B3LYP-D4/C-PCM gives the third intermediate in the aqueous cleavage of the Ge-N bond of GeF3-NHGe(OH)3 (a cluster model of the oxidised surface of a nitride of Ge) by HF (3 further explicit waters, etchant at 1 mol/L, associative path; at this point: adduct) a Ge–N distance to the leaving group of 2.055 Å, a Ge–O bond distance (new bond) of 1.778 Å and an angle between the newly bound group and the leaving group at the reaction center of 95 deg.
B3LYP-D4/C-PCM gives the third intermediate in the aqueous cleavage of the Ge-N bond of GeF3-NHGe(OH)3 (a cluster model of the oxidised surface of a nitride of Ge) by F⁻ (3 further explicit waters, etchant at 1 mol/L, associative path; at this point: adduct) a Ge–N distance to the leaving group of 2.043 Å, a Ge–O bond distance (new bond) of 1.873 Å and an angle between the newly bound group and the leaving group at the reaction center of 87 deg.